compound; space group; system; functional; result; observed
dimagnesium silicate; No. 164; (0001) in-plane biaxial strain of +1.5%, no out-of-plane cell relaxation; evGW0@r2SCAN; theoretical direct gap E_g,dir 7.855 eV; unstrained Mg2SiO4 (forsterite, Pnma): optical gap 7.5 eV (single crystal, onset of absorption, possibly excitonic, band gap may be higher, optical transmission)
SrGeCl; No. 166; -; PET-MAD-S 1.6 (machine-learned potential); mean atomic volume 28 Å³ per atom; -